DFT results

formula	system	functional	remark	result
bare Al(111)	C atom (in CH3; bonded to 3 H, and to Al of the surface) of reacted InMe3 (split into C2H6In (on Al) and CH3 (on Al)), coverage 0.91 per nm²	PBEsol ΔSCF on r²SCAN+rVV10 geometries	its lab check passed, but had no case like this; other products may be lower	C 1s binding energy (referenced to the Fermi level, calibrated to one measured line) 283.23 eV
reaction 1/2 [RhCl(PF3)2]2(g) + 1/4 [AlH(CH3)2]2(g) → Rh(s) + 1/2 Al(CH3)Cl2(g) + 2 PF3(g) + 1/2 CH4(g)	-	rev-vdW-DF2	this method missed its lab check, putting depositions too far uphill	ZPE-uncorrected reaction energy (electronic energies only) -0.22 eV; ΔG_rxn (200 °C, each gas at 1 bar) -2.01 eV; ΔG_rxn (300 °C, each gas at 1 bar) -2.36 eV; ΔG_rxn (400 °C, each gas at 1 bar) -2.70 eV
SiCl₂F(a) → SiClF(a) + Cl(a) step on the C49-TiSi₂(021) slab terminated by Si (bulk cell with a < c < b)	-	optB88-vdW//rev-vdW-DF2	not checked against measurements	reaction energy for separately adsorbed reactants and products -0.46 eV
dissociation of ZnCl(NC₄H₈) into Zn(NC₄H₈) and Cl in the gas phase	ligand: pyrrolidino	PBE0-D3(BJ)//ωB97X-D3(BJ)	not checked against measurements	bond cleavage energy at 0 K 4.51 eV
dissociative ionization of gaseous Fe(CO)₂(NO)₂ to Fe(CO)(NO)₂⁺ + CO + 2e⁻ by electron impact	-	B2GP-PLYP-D3(BJ)//ωB97X-D3(BJ)	not checked against measurements	0 K thermochemical threshold energy 8.56 eV
reaction Al(CH3CH(CH2)CH3)(Cp)* → Al(Cp)* + CH3CH(CH2)CH3* on Al-terminated θ-CuAl2(001)	-	r²SCAN+rVV10//rev-vdW-DF2	the same calculation in rev-vdW-DF2 missed its lab check; a bond is so stretched that an adsorbate may be little more than its pieces; the path may not begin at the reactant's pose	forward barrier Ea,fwd, referenced to the adsorbed reactant 0.50 eV
GaF₃(011̄2), fivefold site	reaction GaI2* + F* + SiI4(g) → GaI3* + SiFI3(g) at a top Ga atom (originally bonded to 5 F), simulation cell with a 2.01 nm² cross-section parallel to the surface	r²SCAN+rVV10	not checked against measurements; a state may be metastable	reaction energy ΔE for taking up the ligand 0.29 eV
bare Si(001)-2×1	band of the bend of SiH bonded to Ge and two Si (2 modes per cell) at the reacting site after the step SiH2Cl2(g) → SiHCl2* + H* (at the two atoms of one dimer (bare Si and bare Ge)), cell covering 2.4 square nanometres	r²SCAN+rVV10	the product may have lower forms	intensity-weighted band centre (harmonic) 616 cm⁻¹; ν̃_harm with H replaced by ²H 458 cm⁻¹
ferroelectric orthorhombic zirconium oxide	interstitial Mn atom (Mnᵢ)	r²SCAN with HSE06 band edges	a lower state may be missing; less sure for a partly filled d or f shell; a charge may not be stable; the host's gap may be too narrow	(1+/0) thermodynamic transition level above the valence band edge 4.07 eV; (1+/0) thermodynamic transition level below the conduction band edge 1.43 eV; (0/1−) thermodynamic transition level above the valence band edge 4.21 eV; (0/1−) thermodynamic transition level below the conduction band edge 1.29 eV; (1−/2−) thermodynamic transition level above the valence band edge 4.99 eV; (1−/2−) thermodynamic transition level below the conduction band edge 0.50 eV
4H hexagonal NdAlO3	stress-free, space group P31c	HSE06 on r²SCAN+rVV10 geometries	not checked against measurements; the 4H hexagonal cell's phonons weren't tested; 4f levels left out	calculated band gap Eg 5.68 eV
gaseous Sn(dmamp)2⁻	doublet, rearranged, anion of: bis(1-dimethylamino-2-methyl-2-propoxo)tin	ωB97X-D3(BJ)	the ion is at best metastable	Sn Hirshfeld charge -0.03 e; Hirshfeld atomic spin population of tin 0.80
amorphous SiO₂ with 4.1 OH groups/nm²	N atom (in C11H24HfN3; bonded to H, 2 C and Hf; donating an H bond to O) of reacted HfCp(NMe2)3 (turned into C11H24HfN3 (with H from the slab, on O)), at a coverage of 0.69/nm²	PBEsol ΔSCF on r²SCAN+rVV10 geometries	not checked against measurements; one small patch, and a learned potential made the glass; the surface is metastable, as it has a lower form; other products may be lower	XPS N 1s chemical shift referenced to N bonded to 2 C and one Hf in gaseous tris(dimethylamido)cyclopentadienylhafnium 2.16 eV